{"compound": "InGaZnO4 (amorphous, low density, 4.75 g/cm³)", "system": "H atom (of a hydroxyl; nearest O at 1.009 and 1.58 Å; its O has Ga at 1.85 Å (which has 4 O), In at 2.40 Å (5 O), In at 2.46 Å (5 O)) at interstitial H (charge -1; as a hydroxyl; nearest metals Ga at 2.4 Å, Zn at 2.5 Å, In at 2.5 Å, Zn at 3.0 Å and In at 3.0 Å)", "method": "LAK on r²SCAN geometries", "remark": "such values missed their lab check, which had only other elements; a learned potential made the glass; it may ionize in a larger cell; metals trap two of the electrons, and in HSE06 such forms are almost never as stable as charge +1", "quadrupolar coupling C_Q(²H) [MHz]": 0.167, "EFG asymmetry parameter η": 0.07}